DFT results

At the PBEsol level, cubic MnZn12 in Im-3, no. 204 shows a R at 589 nm of 77.04 %, a n at 589 nm of 2.836, an Im(ñ) at 589 nm of 5.891, a n at 193 nm of 0.389 and an Im(ñ) at 193 nm of 1.752. At the r2SCAN level, hexagonal Cr4NiGaC2 in P-6m2, no. 187 shows a R at 589 nm of 59.16 %, a n at 589 nm of 3.338, an Im(ñ) at 589 nm of 3.725, a n at 193 nm of 1.868 and an Im(ñ) at 193 nm of 2.930. According to r2SCAN, tetragonal Cu5AgP in P4/mmm, no. 123 (+2.25% shear strain between [110] and [001]) has a R at 589 nm of 57.73 %, a n at 589 nm of 2.237, an Im(ñ) at 589 nm of 3.270, a n at 193 nm of 1.279 and an Im(ñ) at 193 nm of 1.645. According to SG4, tetragonal Ta4NbGa3 in I4/mmm, no. 139 has a R at 589 nm of 57.06 %, a n at 589 nm of 3.438, a n at 193 nm of 1.820 and an Im(ñ) at 193 nm of 2.472. According to HSE06, Cs5AuO2Te in P4/mmm (+1.5% uniaxial strain along [001], other dimensions held) has a R at 589 nm of 10.53 %, a n at 589 nm of 1.960, an Im(ñ) at 589 nm of 0.000, a n at 193 nm of 1.523 and an Im(ñ) at 193 nm of 0.566. According to PBEsol, CrRuP in Pnma (at 7.5 GPa) (remark: doubtful: the smearing may have much effect on the result) has a R at 589 nm of 60.62 %, a n at 589 nm of 4.073 and an Im(ñ) at 589 nm of 3.954. According to r2SCAN, cubic BiRuO3 in Pm-3m, no. 221 has a R at 589 nm of 45.54 %, a n at 589 nm of 2.392, an Im(ñ) at 589 nm of 2.462, a n at 193 nm of 2.392 and an Im(ñ) at 193 nm of 2.228. At the mBEEF level, FeTi2Si2 in C2/m shows a R at 589 nm of 52.30 %, a n at 589 nm of 3.384, an Im(ñ) at 589 nm of 3.026, a n at 193 nm of 2.032 and an Im(ñ) at 193 nm of 2.046. At the PBEsol level, orthorhombic Mo2IrCo5 in Amm2, no. 38 (+2.25% shear strain between [010] and [100]) shows a R at 589 nm of 65.96 % and a n at 193 nm of 1.017. At the PBEsol level, tetragonal Hf2Fe2Ir2InGa in P-4m2, no. 115 shows a R at 589 nm of 54.31 %, a n at 589 nm of 4.270, an Im(ñ) at 589 nm of 3.099, a n at 193 nm of 1.786 and an Im(ñ) at 193 nm of 2.372. According to r2SCAN, monoclinic ordered Sn0.75Ge0.25Te in P2/c, no. 13 (-3% uniaxial strain along [001]) has a R at 589 nm of 72.77 %, a n at 589 nm of 3.280, an Im(ñ) at 589 nm of 5.464, a n at 193 nm of 1.359 and an Im(ñ) at 193 nm of 1.784. At the PBEsol level, CrV3C2N2 in P-6m2 shows a R at 589 nm of 51.44 %, a n at 589 nm of 3.031, an Im(ñ) at 589 nm of 2.953, a n at 193 nm of 2.236 and an Im(ñ) at 193 nm of 2.101.